At the PBE0-D3(BJ)/SMD//B3LYP-D4 with 12 explicit outer waters level, the aqueous half-reaction [GeCl(OH)3] + 2 e⁻ ⇌ [GeOCl(OH)]²⁻ + H2O (remark: the method's mean absolute error on like measurements is 0.19 V) shows a standard redox potential (vs. SHE) of -0.68 V. According to DFT-r2SCAN, Be(Mo) in cubic trimolybdenum silicide (Mo3Si) [Pm-3n] has a partial charge on beryllium from Bader analysis of 1.51 e, a local magnetic moment on Be of 0 Bohr magnetons, a defect relaxation volume of -4.1 Å3, a closest Be-Mo contact of 2.38 Å and a closest Be-Si contact of 2.62 Å.